First-principles data

Within HSE06-D3(BJ)//r2SCAN+rVV10, the reaction N-H* + HfCp(NMe2)3 → N-Hf(C5H5)(NMe2)2* + HNMe2 (HfCp(NMe2)3 = (cyclopentadienyl)tris(dimethylamido)hafnium) on amorphous Si3N4 with 4.3 F and 4.3 NH per nm² (1.16 nm² cell) (remark: not checked against measurements; its edge-sharing tetrahedra may be unusually reactive; one patch of a glass that a learned potential made; the slab has a lower form) is found to have a reaction energy (from the separated reactants to the separated products, with the surface annealed) of -1.15 eV.

a free-standing (100) slab of polar orthorhombic (Pca21) ZrO₂ with 6 cation layers (polar c direction, ε∥ = -1.5% (biaxial), both faces bare) was studied in r2SCAN+rVV10 (remark: not checked against measurements), where its surface energy (mean of both faces, relative to the equally strained crystal) equals 1.8 J/m², its energy relative to the bulk monoclinic (P21/c) phase without strain equals 522.4 meV per cation, its energy of the equally strained crystal that it was cut from relative to the bulk monoclinic (P21/c) phase without strain equals 54.2 meV per cation and its magnitude of the difference between its faces' vacuum levels equals 0.00 eV.